Simulation summary

Q: What does r2SCAN give for ScSb2Se4Br in C2/m?
A: The harmonic mean of the directional hole effective masses is 0.524 m_0 and the highest Γ-point phonon frequency of the simulation cell is 253.2 cm-1.

Q: What does r2SCAN give for HfZrMoIr in F-43m (remark: without LO-TO splitting)?
A: The top zone-centre optical mode is 198 cm-1.